First-principles data

Task: estimate the rev-vdW-DF2 result for the band of the bend of OH bonded to two Hf (the highest in wavenumber of 4 such; 2 modes per cell) at the reacting site after the step (O)2HfCl2* + H2O → (O)2HfCl(OH)* + HCl (earlier: HfCl4 binds at O-H and loses Cl as HCl, then the grafted group loses Cl as HCl to another O-H) on hydroxylated monoclinic HfO2(-111) with terminal and bridging OH densities of 2.3 and 2.3 nm⁻² respectively (A_cell = 1.3 nm²) (remark: such values missed their lab check in r2SCAN+rVV10; the product may have lower forms).
Answer: intensity-weighted average harmonic wavenumber 1067 cm-1

Q: What does HISS give for N_O + H near the interface of amorphous Al2O3 on amorphous InGaZnO4 (0.6 Å into the a-InGaZnO4 from interface 2) (remark: one site in one model; includes a wider rearrangement of the stack; an unsure charge correction; the passivant doesn't stay bonded at the defect; not checked against measurements)?
A: The binding energy of H relative to a free H atom (positive if bound), charge state +3 before and after binding is 3.77 eV and the binding energy of H relative to a free H atom (positive if bound), charge state +2 before and after binding is 4.48 eV.

Task: estimate the LAK with a full core hole on r2SCAN geometries result for an O atom (neighbours Zn at 1.81 Å (which has 3 O), Zn at 1.88 Å (4 O), Zn at 2.06 Å (4 O), Zn at 2.07 Å (4 O); 2.76 Å from the defect) at an O vacancy (charge +2; the missing O was bonded to 1 In and 3 Zn; nearest metals Zn at 2.4 Å, In at 2.4 Å, Zn at 2.5 Å, Zn at 2.7 Å and Zn at 2.9 Å) in amorphous In-Zn oxide (In:Zn = 1:3) (1 eV broadening, energy scale calibrated to ZnO's measured peak) (remark: not checked against measurements; a learned potential made the glass).
Answer: O K-edge peak absorption cross section (single peak) 1.08 Mb

Q: What does DFT-HSE06 give for Al on La's site next to Si on La's site in hexagonal La2O3 [P-3m1] (in its lowest form at each charge) (remark: depends on the cell's size; not checked against measurements)?
A: The trace of the relaxation volume tensor for q = -1, E_F at the VBM is 5.6 Å^3, the relaxation volume for q = -1, E_F at the CBM is 4.7 Å^3, the ∂E^f/∂ε_biax, (001) plane, tensile ε > 0, q = -1, E_F = VBM is 116 meV/%, the strain derivative of the defect formation energy for uniaxial stress along [100] (tensile strain positive), charge state -1, E_F at the VBM, minimum over defect orientations is 2 meV/% and the max. dE_f/dε over orientations (uniaxial stress ∥ [100], tensile ε > 0, q = -1, E_F = E_VBM) is 54 meV/%.

Task: estimate the PBEsol ΔSCF on r2SCAN+rVV10 geometries result for a Si atom (in Cl5Si2; bonded to 3 Cl and Si) of the adsorbed product of the step Ge-H* + Si2Cl6 → Ge-Si(SiCl3)Cl2* + HCl (SiCl3 = trichlorosilyl) on dimerized Ge(100) (2×1) with a monolayer of H, one on each dimer atom (areal coverage of 0.78 per square nanometer) (remark: not checked against measurements; the product may have lower forms).
Answer: Si 2p3/2 binding energy shift relative to Si bonded to 3 Cl and Si in gas-phase Si2Cl6 -1.82 eV

Task: estimate the HSE06 on r2SCAN geometries result for a Zn atom (bonded to 4 O at 1.92 to 2.18 Å) in amorphous In-Ga-Zn oxide (In:Ga:Zn = 1:3:6) (defect-free, quenched sample 6) (remark: such values missed their lab check; a learned potential made the glass).
Answer: ⁶⁷Zn C_Q 24.7 MHz

Q: What does RPBE on rescaled r2SCAN geometries give for O trapped at a vacancy of Ta in tetragonal N5Ta4 [I4/m, no. 87] (remark: not checked against measurements)?
A: The common logarithm of the vacancy content per matrix atom that puts half of the O in O–vacancy complexes at 100 °C is -13.0, the common logarithm of the vacancy content per matrix atom that puts half of the O in O–vacancy complexes at 400 °C is -7.4 and the common logarithm of the vacancy content per matrix atom that puts half of the O in O–vacancy complexes at 800 °C is -4.8.

Task: estimate the ωB97M-V/SMD//B3LYP-D4 with no outer waters result for the aqueous species Ge(C6H4O2)2(OH)(H2O)⁻ (octahedral, singlet, ligand bound by 4 phenolic O; ligand, in any protonation state: catecholate).
Answer: HOMO energy -7.733 eV, orbital energy of the possibly diffuse LUMO 0.783 eV, solvation free energy (continuum model) -259.3 kJ mol⁻¹ and dipole moment relative to the centre of mass 5.51 D